DFT results

We ran DFT-r2SCAN on IrSn2 (space group Fm-3m) and found that its highest phonon frequency is 180 cm-1, its mean phonon frequency is 121 cm-1, its Debye temperature of the mean phonon frequency is 233 K, its widest phonon gap is 0 cm-1, its zero point energy is 22.5 meV/atom and its isochoric specific heat at 298 K is 0.169 J/(g K).
When As2Ba2CuO8 (space group C2/m) is calculated with DFT-r2SCAN, the highest phonon frequency is 911 cm-1, the highest longitudinal phonon frequency at gamma is 905 cm-1, the mean phonon frequency is 350 cm-1, the Debye temperature of the mean phonon frequency is 671 K, the widest phonon gap is 212 cm-1 and the zero point energy is 65.1 meV/atom.
We ran DFT-r2SCAN on Ir4Sc3Sn (space group R-3m) and found that its highest phonon frequency is 329 cm-1, its mean phonon frequency is 165 cm-1, its Debye temperature of the mean phonon frequency is 316 K, its widest phonon gap is 42 cm-1, its zero point energy is 30.7 meV/atom and its isochoric specific heat at 298 K is 0.183 J/(g K).
We ran DFT-r2SCAN on InO7SbY2 (space group Imma) and found that its highest phonon frequency is 813 cm-1, its mean phonon frequency is 346 cm-1, its Debye temperature of the mean phonon frequency is 663 K, its widest phonon gap is 20 cm-1, its zero point energy is 64.3 meV/atom and its isochoric specific heat at 298 K is 0.404 J/(g K).
We ran DFT-r2SCAN on AgCaSb (space group Pnma) and found that its highest phonon frequency is 211 cm-1, its mean phonon frequency is 114 cm-1, its Debye temperature of the mean phonon frequency is 218 K, its widest phonon gap is 0 cm-1, its zero point energy is 21.1 meV/atom and its isochoric specific heat at 298 K is 0.269 J/(g K).
We ran r²SCAN+U on CoO8Se2Sr (space group R-3) and found that its highest phonon frequency is 908 cm-1, its highest longitudinal phonon frequency at gamma is 903 cm-1, its mean phonon frequency is 378 cm-1, its Debye temperature of the mean phonon frequency is 726 K, its widest phonon gap is 335 cm-1 and its zero point energy is 70.4 meV/atom.
When AlH4K (space group Pnma) is calculated with DFT-r2SCAN, the highest phonon frequency is 1849 cm-1, the highest longitudinal phonon frequency at gamma is 1849 cm-1, the mean phonon frequency is 701 cm-1, the Debye temperature of the mean phonon frequency is 1345 K, the widest phonon gap is 832 cm-1 and the zero point energy is 130.4 meV/atom.
When Cl2Co2O3Te (space group P21/m) is calculated with r²SCAN+U+rVV10, the highest phonon frequency is 786 cm-1, the highest longitudinal phonon frequency at gamma is 786 cm-1, the mean phonon frequency is 277 cm-1, the Debye temperature of the mean phonon frequency is 531 K, the widest phonon gap is 48 cm-1 and the zero point energy is 51.5 meV/atom.
When SnYZn (space group P63/mmc) is calculated with DFT-r2SCAN, the highest phonon frequency is 213 cm-1, the mean phonon frequency is 133 cm-1, the Debye temperature of the mean phonon frequency is 255 K, the widest phonon gap is 0 cm-1, the zero point energy is 24.7 meV/atom and the isochoric specific heat at 298 K is 0.264 J/(g K).
We ran r²SCAN+U on NiO8V3Zn2 (space group C2) and found that its highest phonon frequency is 717 cm-1, its highest longitudinal phonon frequency at gamma is 697 cm-1, its mean phonon frequency is 365 cm-1, its Debye temperature of the mean phonon frequency is 700 K, its widest phonon gap is 0 cm-1 and its zero point energy is 67.9 meV/atom.
When AcAl3O7Sr (space group Cmm2) is calculated with DFT-r2SCAN, the highest phonon frequency is 943 cm-1, the highest longitudinal phonon frequency at gamma is 943 cm-1, the mean phonon frequency is 406 cm-1, the Debye temperature of the mean phonon frequency is 778 K, the widest phonon gap is 66 cm-1 and the zero point energy is 75.4 meV/atom.
When Ba5Bi2O10 (space group Cc) is calculated with DFT-r2SCAN, the highest phonon frequency is 630 cm-1, the highest longitudinal phonon frequency at gamma is 630 cm-1, the mean phonon frequency is 243 cm-1, the Debye temperature of the mean phonon frequency is 466 K, the widest phonon gap is 14 cm-1 and the zero point energy is 45.2 meV/atom.
We ran r²SCAN+rVV10 on BaIn2S2Te2 (space group Cccm) and found that its highest phonon frequency is 321 cm-1, its mean phonon frequency is 134 cm-1, its Debye temperature of the mean phonon frequency is 258 K, its widest phonon gap is 33 cm-1, its zero point energy is 25.0 meV/atom and its isochoric specific heat at 298 K is 0.243 J/(g K).
When C5H5Cs (space group Pnma) is calculated with r²SCAN+rVV10, the highest phonon frequency is 3215 cm-1, the mean phonon frequency is 1091 cm-1, the Debye temperature of the mean phonon frequency is 2092 K, the widest phonon gap is 1681 cm-1, the zero point energy is 202.8 meV/atom and the isochoric specific heat at 298 K is 0.553 J/(g K).
When SrBiO(AsO4) (space group P-1) is calculated with DFT-r2SCAN, the highest phonon frequency is 875 cm-1, the highest longitudinal phonon frequency at gamma is 875 cm-1, the mean phonon frequency is 335 cm-1, the Debye temperature of the mean phonon frequency is 642 K, the widest phonon gap is 144 cm-1 and the zero point energy is 62.2 meV/atom.
We ran r²SCAN+rVV10 on TbTe2Tl (space group R-3m) and found that its highest phonon frequency is 161 cm-1, its highest longitudinal phonon frequency at gamma is 161 cm-1, its mean phonon frequency is 82 cm-1, its Debye temperature of the mean phonon frequency is 157 K, its widest phonon gap is 0 cm-1 and its zero point energy is 15.2 meV/atom.
When AlLiSi (space group F-43m) is calculated with DFT-r2SCAN, the highest phonon frequency is 428 cm-1, the highest longitudinal phonon frequency at gamma is 420 cm-1, the mean phonon frequency is 296 cm-1, the Debye temperature of the mean phonon frequency is 568 K, the widest phonon gap is 21 cm-1 and the zero point energy is 55.0 meV/atom.
When AuInTe2 (space group I-42m) is calculated with r²SCAN+rVV10, the highest phonon frequency is 199 cm-1, the highest longitudinal phonon frequency at gamma is 195 cm-1, the mean phonon frequency is 100 cm-1, the Debye temperature of the mean phonon frequency is 192 K, the widest phonon gap is 22 cm-1 and the zero point energy is 18.7 meV/atom.
When YSiF7 (space group P21) is calculated with DFT-r2SCAN, the highest phonon frequency is 849 cm-1, the highest longitudinal phonon frequency at gamma is 849 cm-1, the mean phonon frequency is 358 cm-1, the Debye temperature of the mean phonon frequency is 687 K, the widest phonon gap is 86 cm-1 and the zero point energy is 66.6 meV/atom.
When V2GeC (space group P63/mmc) is calculated with DFT-r2SCAN, the highest phonon frequency is 665 cm-1, the mean phonon frequency is 331 cm-1, the Debye temperature of the mean phonon frequency is 635 K, the widest phonon gap is 225 cm-1, the zero point energy is 61.6 meV/atom and the isochoric specific heat at 298 K is 0.424 J/(g K).
We ran DFT-r2SCAN on half-Heusler MgNiSb (space group F-43m) and found that its highest phonon frequency is 267 cm-1, its mean phonon frequency is 177 cm-1, its Debye temperature of the mean phonon frequency is 340 K, its widest phonon gap is 61 cm-1, its zero point energy is 33.0 meV/atom and its isochoric specific heat at 298 K is 0.342 J/(g K).
We ran DFT-r2SCAN on CaZn2Ti2O7 (space group Imm2) and found that its highest phonon frequency is 846 cm-1, its highest longitudinal phonon frequency at gamma is 833 cm-1, its mean phonon frequency is 355 cm-1, its Debye temperature of the mean phonon frequency is 681 K, its widest phonon gap is 0 cm-1 and its zero point energy is 66.0 meV/atom.
We ran DFT-r2SCAN on double perovskite IrLa2O6Zn (remark: may be too low, without LO-TO splitting) and found that its highest phonon frequency is 666 cm-1.
Measurements on BaO3Sn (Pm-3m) find a Debye temperature of 522 K (cubic, ceramic, from elastic constants, about 95% dense, ultrasonic pulse-echo). When perovskite BaO3Sn is calculated with DFT-r2SCAN, the highest phonon frequency is 754 cm-1, the highest longitudinal phonon frequency at gamma is 710 cm-1, the mean phonon frequency is 291 cm-1, the Debye temperature of the mean phonon frequency is 559 K, the widest phonon gap is 66 cm-1 and the zero point energy is 54.2 meV/atom.